Calculated properties

CoLaSi$_3$ (I4mm, No. 107) / r2SCAN+rVV10 / share of the equilibrium shape on {001}: 1.9 %
In$_2$Sc$_4$O (I4/mmm, No. 139) / DFT (r2SCAN) / share of the equilibrium shape on {001}: 36.6 %
Ca3Cd4Sn4 (Immm), face: (0 0 1) / r2SCAN+rVV10 / share of the equilibrium shape on {001}: 2 %
IrCeGeO (P4/nmm, No. 129) / DFT (r2SCAN) / share of the equilibrium shape on {001}: 4.6 %
La2Sc2O (P4/mmm) / DFT (r2SCAN) / share of the equilibrium shape on {001}: 12.3 %
Nb$_2$Ba$_3$S$_7$ (I4/mmm, No. 139) / DFT (r2SCAN) / share of the equilibrium shape on {001}: 36.6 %
LaIr2In2 (P4/nmm), face: (0 0 1) / DFT (r2SCAN) / share of the equilibrium shape on {001}: 1.8 %
trirutile nickel tantalate / DFT (r2SCAN) / share of the equilibrium shape on {001}: 5.7 %
SnHgAs$_2$ (I$\bar{4}$2d, No. 122) / r2SCAN+rVV10 / share of the equilibrium shape on {001}: 1.8 %
In2SbAs (P-4m2) / r2SCAN+rVV10 / share of the equilibrium shape on {001}: 1 %
CoLaSb$_2$ (P4/nmm, No. 129) / r2SCAN+rVV10 / share of the equilibrium shape on {001}: 4.2 %
Zr3TiO8 (I-42m) / r2SCAN+rVV10 / share of the equilibrium shape on {001}: 3.9 %
PbInO2 (R-3m), face: (0 0 1) / DFT (r2SCAN) (remark: with most of the surface rearranged) / share of the equilibrium shape on {001}: 18 %
PbTe$_2$ (I4/mcm, No. 140), face: (0 0 1) / DFT (r2SCAN) / share of the equilibrium shape on {001}: 0.0 %
Al$_8$Cr$_4$Dy (I4/mmm, No. 139) / r2SCAN+rVV10 / share of the equilibrium shape on {001}: 1.8 %
ThCu4Al8 (I4/mmm) / r2SCAN+rVV10 / share of the equilibrium shape on {001}: 1.6 %
KAuGa3 (I4mm) / r2SCAN+rVV10 / share of the equilibrium shape on {001}: 5.4 %
ThCeCN (P4/mmm, No. 123) / DFT (r2SCAN) / share of the equilibrium shape on {001}: 30.8 %
AgHf (P4/nmm, No. 129) / DFT (r2SCAN) / share of the equilibrium shape on {001}: 20.1 %
Ti8Nb2CrSb5 (I422) / DFT (r2SCAN) / share of the equilibrium shape on {001}: 4.4 %
RhMg$_2$ (I4/mmm, No. 139), face: (0 0 1) / DFT (r2SCAN) / share of the equilibrium shape on {001}: 44 %
AlGa$_{10}$Zn$_2$Hf$_3$ (C2, No. 5) / r2SCAN+rVV10 (remark: with most of the surface rearranged) / share of the equilibrium shape on {001}: 13.8 %
layered perovskite MoSr$_2$O$_4$ / r2SCAN+rVV10 / share of the equilibrium shape on {001}: 32.6 %
VCr$_2$O$_6$ (P4$_2$/mnm, No. 136) / DFT (r2SCAN) / share of the equilibrium shape on {001}: 1 %